Simulation summary

| formula | space group | system | method | volume [Å³/atom] |
|---|---|---|---|---|
| ScAlBN3 | P3m1 | - | MACE-MPA-0 (machine-learned potential) | 10.2 |
| GaIn₅N₆ | Pmm2, orthorhombic | +1.5% biaxial strain in the (001) plane | GFN1-xTB (tight binding) | 16.7 |
| Cd2SeTe | P3m1 | -1.6% biaxial strain in the (0001) plane | bond-order (force field) | 30.1 |
| ditungsten carbide (W₂C) | Pnnm, orthorhombic | - | PET-OMAD-S (machine-learned potential) | 12.3 |